First-principles data

r2SCAN run on WSi3O8 (C222) (remark: doubtful: the cell and its end members may not have kept one structure) finished: mixing enthalpy with respect to I41/amd WO2 and I41/amd SiO2 = 246.8 meV atom⁻¹